{"compound": "Sr₂RhPt₃In₄", "space_group": "P4̄m2, no. 115", "method": "r²SCAN", "interband contribution to ε2 at 0.5 eV": 93, "interband contribution to ε2 at 0.75 eV": 70, "interband contribution to ε2 at 1 eV": 38, "interband contribution to ε2 at 1.25 eV": 27, "interband contribution to ε2 at 1.5 eV": 20, "interband contribution to ε2 at 2 eV": 14}